Calculated properties

Crystal; Space group; Case; Functional; Result
GaTe (gallium telluride); -; nanosheet, in-plane strain: +1%, biaxial; r2SCAN meta-GGA; CBM depth below vacuum 3.76 eV
ordered TiSi0.5Ge0.5; Pmmm, no. 47; -; DFT (PBEsol); cell volume per atom 14.9 Å³ per atom
ordered TiS1.5Se0.5; -; nanosheet; GFN1-xTB (tight binding); calculated smallest valence-to-conduction band gap at the same k-point 0.594 eV
BaSrZr2O6; Amm2; +1.5% uniaxial strain along [010]; DFT (PBEsol); "hole eff. mass (directional harmonic avg.) 1.270 m0; ΔE vs. the undeformed cell 2.128 meV/atom; longitudinal stress in uniaxial tension (+) or compression (−) 3.315 GPa"